- SrSi on Si(001), with segregated Ca: r2SCAN interfacial energy 0.25 J/m²
- Ni2Si/Si(001) interface, with segregated O: r2SCAN interfacial energy 0.32 J/m²
- CaAl2/Si(001) interface: r2SCAN interfacial energy 0.68 J/m²
- Ti3Ga/AlN(000-1) interface: r2SCAN interfacial energy 1.52 J/m²
- ZrIr3 on Si(110): r2SCAN interfacial energy -0.43 J/m²
- ScGe/AlGaSb2(001) interface: r2SCAN interfacial energy 0.18 J/m²
- TaSi2/β-Ga2O3(001) interface: r2SCAN interfacial energy 1.48 J/m²
- ErSb/Ga2AsP(001) interface: r2SCAN interfacial energy 0.45 J/m²
- NbIr3/AlGaN2(0001) interface: r2SCAN interfacial energy 1.71 J/m²
- Sc3Si5/AlN(0001) interface: r2SCAN interfacial energy 1.41 J/m²
- TaPt3/GaN(10-10) interface: r2SCAN interfacial energy 1.49 J/m²
- Ni3Si/Si(110) interface, with segregated Er: r2SCAN interfacial energy 0.13 J/m²